Simulation summary

formula  space group  system  functional  theoretical HOMO-LUMO gap [eV]
Nb4AsP3  Pmm2  Mo substituting for Nb (site 1 of 6), 1 in 16  hybrid DFT (HSE06)  0.000